DFT results

Formula & Space group & Case & Functional & Remark & Ionization potential [eV] \\
\hline
orthorhombic AuAlTe2 & Ibam & (010) slab & r²SCAN+rVV10 & - & 5.29 \\
trigonal Mg2CdO3 & P-3m1 & (10-12) slab & r2SCAN & - & 5.26 \\
monoclinic CaScAlSiO6 & P2_1/c & (011) slab & r2SCAN & - & 6.85 \\
triclinic Ba3Ga4O9 & P-1 & (100) slab & r2SCAN & - & 4.76 \\
PdSiS3 & C2/m & (20-1) surface & r2SCAN & - & 6.18 \\
schafarzikite-type NiSb2O4 & - & (110) slab & r²SCAN+U+rVV10 & - & 6.16 \\
SrCa5O6 & C2/m & (131) surface & r2SCAN & - & 4.11 \\
rhombohedral ordered Ga0.25Al1.75O3 & R-3 & (0001) slab & r2SCAN & - & 6.68 \\
monoclinic SrLaNiRuO6 & Pc & (010) slab & r2SCAN & - & 5.19 \\
tetragonal ZrO2 & - & (101) slab & r2SCAN & - & 7.26 \\
Hg2CdTe2Se & Cmc21 & (100) surface & r2SCAN & - & 5.48 \\
hexagonal LaTeF & P6_3/mmc & (10-10) slab & r2SCAN & - & 4.70 \\
orthorhombic CaCl2 & Pbcn & (110) slab & r2SCAN & - & 7.73 \\
monoclinic GeW2O8 & P2/c & (011) slab & r2SCAN & - & 9.16 \\
double perovskite Ba2NiWO6 & - & (111) slab & r²SCAN+U & - & 4.62 \\
zircon-type ScVO4 & I41/amd & (100) surface & r2SCAN & - & 7.88 \\
C-type La2O3 & - & (111) slab & r²SCAN+rVV10 & - & 4.95 \\
In2PbSe & I-42d & (110) surface & r²SCAN+rVV10 & - & 4.40 \\
ThSiO4 & P21/c & (011) surface & r2SCAN & - & 7.22 \\
tetragonal PbZrO4 & I4_1/a & (001) slab & r²SCAN+rVV10 & - & 7.50 \\
BaCaTe4 & P4/nbm & (112) surface & r2SCAN & - & 4.16 \\
monoclinic Pb2Te3 & C2/c & (11-1) slab & r²SCAN+rVV10 & - & 4.47 \\
In2Te2S & Imm2 & (130) surface & r²SCAN+rVV10 & - & 5.94 \\
tetragonal In2SnTe & I-42d & (110) slab & r²SCAN+rVV10 & - & 4.67 \\
ScInSe3 & Cmc21 & (010) surface & r²SCAN+rVV10 & - & 6.29 \\
monoclinic ZnSiAsP & Cc & (010) slab & r2SCAN & - & 5.58 \\
monoclinic Sm2Si2O7 & P2_1/c & (10-1) slab & r2SCAN & 4f levels left out & 7.21 \\
hexagonal Sm3MnAlS7 & P6_3 & (10-10) slab & r2SCAN & 4f levels left out & 4.89 \\
tetragonal BeCdGe2P4 & I-4 & (100) slab & r²SCAN+rVV10 & - & 5.27 \\
trigonal BaMg2P2 & P-3m1 & (10-11) slab & r²SCAN+rVV10 & - & 3.80 \\
tetradymite-type Bi2TeSe2 & - & (0001) slab & r²SCAN+rVV10 & - & 5.85 \\
trigonal FeTi3S6 & P-31c & (11-20) slab & r2SCAN & - & 5.58 \\